Computed values

tetragonal IrO2 (iridium dioxide) (P42/mnm, no. 136), vacancy-assisted Ti migration, Ir-site substitutional–vacancy pair, vacancy also on the Ir site by RPBE on r2SCAN geometries (remark: not checked against measurements) => solute–vacancy binding enthalpy at 0 K (positive when the pair is bound) 0.31 eV
α-cristobalite SiO2(101) surface with a single-silanol density of 4.9 nm⁻², reaction O-Ru(C5H5)* + O3 → O-Ru(C5H5O3)* (oxidant's insertion; following O-H* + RuCp2 → O-Ru(C5H5)* + CpH; the grafted Ru is bonded to one O and one OH of the surface), 1.63 nm² supercell by transition-state theory on HSE06-D3(BJ)//r2SCAN+rVV10 (remark: not checked against measurements; a barrierless path may exist; a spin crossing wasn't calculated; its electronic state is in doubt; one determinant describes ozone poorly; the surface has already gained unpaired spins) => log₁₀ of the first-order rate constant for reaction from the adsorbed state, in s⁻¹, at 100 °C 1.5, log₁₀ of the first-order rate constant for reaction from the adsorbed state, in s⁻¹, at 200 °C 3.9, log₁₀ of the first-order rate constant for reaction from the adsorbed state, in s⁻¹, at 300 °C 5.6, log₁₀ of the first-order rate constant for reaction from the adsorbed state, in s⁻¹, at 400 °C 6.7
amorphous mixed oxide of indium, gallium and zinc in the atomic proportions 3:2:1, Zn atom (bonded to 4 O; 3.06 Å from the defect) at an O vacancy (charge 0; the missing O was bonded to 1 In, 2 Ga and 1 Zn; nearest metals In at 1.6 Å, Ga at 1.6 Å, Ga at 2.7 Å, Zn at 3.1 Å and Ga at 3.2 Å) by DFT (r2SCAN) (remark: not checked against measurements; a learned potential made the glass; the structure isn't a minimum in HSE06; with the core hole its sign may differ) => Zn 1s binding energy shift without final-state effects, relative to the Zn average in the defect-free film 0.13 eV, initial-state Zn 1s core-level shift (CLS) from the same atom's binding energy in the pristine structure 0.18 eV
Re at the Σ3 (112)[1-10] symmetric tilt grain boundary in fcc Cu, one solute atom per 0.63 nm² by RPBE (remark: only its sign in r2SCAN was checked against measurements) => Rice-Wang ΔW_sep per solute, no solute migration to a better surface site after cleavage (< 0 embrittling) 0.79 eV
Si22C22O33H66 model of organosilicate glass (SiCOH) with a methyl-to-silicon ratio of 1, reaction Si-O + CH3OH → Si-OCH3 + H-O of one molecule with one Si-O bond, attack on Si bonded to 4 O, cleaving one 1.63 Å bond to O that bridges 2 Si at 128°, site chosen for low product energy by r2SCAN+rVV10 (remark: barely checked against measurements; the glass is a bond-switching model; probably about 0.2 eV too low, to judge by coupled cluster on molecules) => reaction barrier measured from the free molecule and the empty glass 1.64 eV, barrier to reaction from the molecule's energetically most favourable state beside the bond 1.75 eV
α-Al2O3 (R-3c), Ge on Al's site next to a vacancy of O, net spin 1 μB at charge +2 and 0 μB at charge +1 by HISS (remark: one charge is never the lowest (negative U); this method missed its lab check) => (1+/2+) defect level above the top of the valence band 2.94 eV, (1+/2+) defect level below the bottom of the conduction band 6.51 eV
reaction Ti(C6H6)2(g) + 2 SiH3CH3(g) → TiSi2(s) + 2 C6H6(g) + 2 H2(g) + 2 CH4(g) by rev-vdW-DF2 (remark: this method missed its lab check, putting depositions too far uphill) => reaction energy (electronic) -2.45 eV, ΔG at 200 °C with each gas at 1 bar -3.93 eV, ΔG at 300 °C with each gas at 1 bar -4.25 eV, ΔG at 400 °C with each gas at 1 bar -4.56 eV
(2×1)-O phase on Mo(110), with half a monolayer of O in threefold hollow sites, one impact of a neutral 50 eV Ar atom, normal incidence, aimed 0.1 Å from the highest Mo atom, on a line passing 1.77 Å from O 1.1 Å above the top and 1.78 Å from O 1.1 Å above the top, slab at 0 K, at the moment of greatest force on the projectile by PBEsol on r2SCAN geometries (remark: not checked against measurements; one trajectory, not a mean) => E_pot − E_pot(slab at rest, projectile at ∞) 33.52 eV
Ti2AlN (P63/mmc), Mn migration by the interstitial mechanism by PBEsol on r2SCAN geometries => local magnetic moment on Mn in the most stable configuration 1.26 Bohr magnetons
formation of OH* and H* from H2O* on the Rh(211) slab with EtCp preadsorbed at a surface density of 1.7 nm⁻², supercell area of 1.78 nm² by rev-vdW-DF2 => TS O···H distance (bond cleavage) 1.36 Å, ν_imag of the transition state (magnitude, slab frozen) 1274 cm-1, net Bader charge of the adsorbate at the transition state -0.29 e, change in forward activation energy on including zero-point energy -0.22 eV
amorphous HfO2/monolayer WSe2 stack, Hf atom (bonded to 4 O at 1.94 to 2.01 Å and 1 Se at 3.15 Å; 4.6 Å from the defect's centre; 1.4 Å into the amorphous HfO2 from the interface) at an O vacancy with added H (charge +3; 0.9 Å into the amorphous HfO2 from the interface) in a stack by HSE06 ΔSCF on HSE06+D3(BJ) geometries (remark: atoms' shifts narrowly missed their lab check; one small model of the interface; includes a wider rearrangement of the stack; an unsure alignment; atoms move off their sites; the passivant doesn't stay bonded at the defect; the frozen core made Hf's shifts 21% too large in test molecules) => XPS binding-energy shift of Hf 4f from the same atom's defect-free value 0.30 eV
isolated TiO2(101) slab of 6 cation layers cleaved from bulk anatase (I41/amd), 2×1, no adsorbates, 2 Gd_Ti + 1 V_O / 39 Å², dopants mid-film by PBEsol on r2SCAN+rVV10 geometries (remark: not checked against measurements) => solution energy (taking up bixbyite Gd2O3 and giving off rutile TiO2) 0.939 eV per Gd, vacuum-level step change abs(ΔE_vac(doped) − ΔE_vac(undoped)) 0.24 eV
elementary step AlH(CH3)* → AlH* + CH3* over Al/Cu-terminated η2-CuAl(001) with lattice axes ordered b < c < a by harmonic transition-state theory on optB88-vdW//rev-vdW-DF2 (remark: the same calculation in rev-vdW-DF2 missed its lab check on barriers; the barrier may be too low, as DFT didn't follow the whole path) => log10 of the rate constant of the forward reaction in s⁻¹ at 200 °C 4.6, log10 of the rate constant of the forward reaction in s⁻¹ at 300 °C 5.9, log10 of the rate constant of the forward reaction in s⁻¹ at 400 °C 6.8, log10 of the site-normalized backward rate constant in s⁻¹ at unit coverages, 300 °C 6.1
sinoite (disilicon dinitride oxide), C_N center, total spin moment of 0 μB in the +1 charge state and 1 μB in the 0 charge state by DFT (r2SCAN) (remark: a lower electronic state was found; one charge would lose its carrier to a band) => total mass-weighted distortion ΔQ (+1/0) 1.11 amu^½ Å, largest atomic displacement between the +1 and 0 charge states 0.14 Å
In3AlAs4 (P-43m), Bi on Al's site, an ordered alloy by r2SCAN+rVV10 with HSE06 band edges (remark: spin-orbit coupling matters here, and is left out; a charge may not be stable) => (1+/2+) defect level above the top of the valence band 0.16 eV, (1+/2+) defect level below the bottom of the conduction band 0.88 eV
reaction N2H4* → 2 NH2* on Ru(10-15) precovered with 2.4 Me-amd per nm², 1.69 nm² cell, Me-amd: N,N'-dimethylacetamidinate by harmonic transition-state theory on optB88-vdW//rev-vdW-DF2 (remark: the same calculation in rev-vdW-DF2 missed its lab check on clean surfaces' barriers) => log10 of the rate constant of the forward reaction in s⁻¹ at 200 °C 10.7, log10 of the rate constant of the forward reaction in s⁻¹ at 300 °C 11.1, log10 of the rate constant of the forward reaction in s⁻¹ at 400 °C 11.4, log10 of the site-normalized backward rate constant in s⁻¹ at unit coverages, 300 °C -8.4
wurtzite BeO (P63mc), Se on O's site by DD-RSH-CAM => nearest-neighbour Se–O distance, charge state +6 1.70 Å, Δr(Se) from the lattice site, q = +6 1.30 Å, nearest-neighbour Se–O distance, charge state +4 1.79 Å, Δr(Se) from the lattice site, q = +4 0.62 Å, nearest-neighbour Se–O distance, charge state +2 1.87 Å, Δr(Se) from the lattice site, q = +2 0.28 Å
a single Pt adatom on graphene under 3% of biaxial tension by transition-state theory on PBEsol with r2SCAN+rVV10's prefactor (remark: the same calculation in r2SCAN+rVV10 missed its lab check on barriers; only a scale, as the barrier is under 3 kT) => hopping rate per path in the easiest direction at 400 °C 1.3e+11 s⁻¹
the first transition state in the aqueous cleavage of the Si-O bond of Si(OH)2-O in the ring Si(OH)2O(SiH2O)3 (a cluster model of SiO2) by F⁻ with NH4⁺, 3 further explicit waters, etchant at 1 mol/L, its parts already together, associative path; at this point: Si-F forms by ωB97M-V/SMD//B3LYP-D4 => Wiberg bond index of the Si–O bond to the leaving group 0.64, q_IAO(central Si) 1.91 e, IAO partial charge of the leaving oxygen atom -1.02 e, Wiberg bond order of the Si–F bond being formed 0.20
bare NiAl(110), ordered monolayer of the carboxylic acid C12H25NO2 (R-COOH → RCOO* + ½ H2, R = 11-aminoundecyl), 3.46 molecules per nm², 2 per cell by r2SCAN+rVV10 on rev-vdW-DF2 geometries (remark: not checked against measurements) => ΔE_rxn per molecule (vs uncoated surface + gas, negative if favourable) -2.37 eV, work function of the bare surface 4.86 eV
tetragonal Pt2Si (diplatinum silicide) (I4/mmm, no. 139), freestanding [001]-oriented nanowire, 0.45 nm in diameter,, wire stoichiometry Pt4Si2, 6 atoms in the 1D unit cell by RPBE on rescaled r2SCAN geometries (remark: this method missed its lab check on elements' work functions; partly reconstructed from the ideal cut; counted from a Fermi level inside its gap) => work function Φ 4.49 eV
amorphous Ga-Zn-O with Ga:Zn = 5:1, Ga atom (bonded to 4 O at 1.79 to 1.95 Å), sample 3, generated by quenching, no defect introduced by DFT (r2SCAN) (remark: such values missed their lab check; a learned potential made the glass) => ⁷¹Ga quadrupole coupling constant (C_Q) 23.2 MHz, asymmetry parameter η of the electric field gradient tensor 0.31
a shorted capacitor of polar (Pca21) Hf0.5Zr0.5O2 (001) between W(110) electrodes, 8 cation planes thick, ordered alloy, bcc W strained to fit the film, abrupt single-domain model, polarization counted from cubic fluorite, with 1 O removed for each outermost cation at its top interface, at the top electrode by RPBE on r2SCAN+rVV10 geometries (remark: the same calculation in r2SCAN+rVV10 missed its lab check; includes any change in the interface's bonding) => change in electron barrier height on polarisation reversal (pointing away from the electrode minus towards it) 0.84 eV
W2N (I41/amd), Os migration by the interstitial mechanism by DFT (r2SCAN) => Bader charge on Os at the saddle point -1.01 e, Os magnetic moment at the saddle point 0 Bohr magnetons, defect relaxation volume in the saddle-point configuration 28.4 Å^3, shortest Os-W interatomic distance at the saddle point 2.26 Å, shortest Os-N interatomic distance at the saddle point 2.67 Å